At the RPBE level, wurtzite gallium phosphide in P6₃mc shows a formation energy of -0.42 eV per atom. Experiment gives GaP (zincblende, F-43m) a formation enthalpy of -100.2 kJ/mol (298 K).
According to vdW-DF, intermetallic Ru₄CoPtNi₂ in P4/mmm (remark: doubtful: it includes the strain energy of another functional's geometry) has a formation energy of 0.21 eV per atom.
According to GGA-PBEsol, Pt3Cd3Zn2 in Pmm2 has a formation energy of -0.20 eV per atom.
According to GGA-PBE, TaAl₅C₄Si₂ in P3̄m1 (remark: doubtful: it includes the strain energy of another functional's geometry) has a formation energy of 0.01 eV per atom.
At the GGA-PBE level, Sr₃Ru₂O₇ (bilayer strontium ruthenate) in I4/mmm shows a formation energy of -1.96 eV per atom.
At the PET-OMat-S (machine-learned potential) level, In2GaAl2P5 in R3m shows a formation energy of -0.40 eV per atom.
According to GGA-PBEsol, intermetallic RbSrBi in Imm2 has a formation energy of -0.47 eV per atom.
At the GGA-PBEsol level, Ga₂AlBP₄ in Pm shows a formation energy of -0.30 eV per atom.
At the GGA-PBEsol level, CoPt3Si4 in Pm (remark: doubtful: it includes the strain energy of another functional's geometry) shows a formation energy of -0.71 eV per atom.
According to GGA-PBEsol, the cadmium zinc telluride CdZnTe₂ in I4/mcm has a formation energy of 0.07 eV per atom.
At the GGA-PBE level, MgZnO2 in Cm shows a formation energy of -2.02 eV per atom.
At the revPBE+D3(BJ) level, Al2AsSb in R3m shows a formation energy of -0.14 eV per atom.
According to GGA-PBE, CsInCl2 in Cmcm has a formation energy of -1.38 eV per atom.
According to r2SCAN meta-GGA, Mg₂GeO₂Te₂ in Cm (remark: doubtful: it includes the strain energy of another functional's geometry) has a formation energy of -1.37 eV per atom.
At the r2SCAN meta-GGA level, ZrNbGe4 in F222 shows a formation energy of -0.42 eV per atom.
At the GGA-PBEsol level, the indium gallium aluminum phosphide InGaAl₂P₄ in Cm shows a formation energy of -0.43 eV per atom.
According to GGA-PBE, PbMoO₂S in P4/mmm (remark: doubtful: it includes the strain energy of another functional's geometry) has a formation energy of -1.07 eV per atom.
According to PET-MAD-S 1.6 (machine-learned potential), a 2D sheet of Ta₂MoS₅Se has a formation energy of -1.09 eV per atom.
According to GGA-PBE, intermetallic Hf₄PtZn in C2/m has a formation energy of -0.48 eV per atom.
According to GGA-PBEsol, BiOF in R-3m has a formation energy of -1.87 eV per atom.
At the r2SCAN meta-GGA level, the indium aluminum arsenide InAlAs₂ in P6̄m2 shows a formation energy of -0.15 eV per atom.
According to SevenNet-0 (machine-learned potential), the gallium scandium indium nitride GaSc₂InN₄ in P4/mmm has a formation energy of -0.93 eV per atom.
At the GGA-PBEsol level, the tungsten molybdenum telluride W₃MoTe₈ in P6̄m2 (remark: doubtful: it includes the strain energy of another functional's geometry) shows a formation energy of -0.13 eV per atom.
According to r2SCAN+D3(BJ)-ATM+SOC, the tantalum ruthenium nitride TaRuN₂ in P3̄m1 (remark: doubtful: it includes the strain energy of another functional's geometry) has a formation energy of -0.41 eV per atom.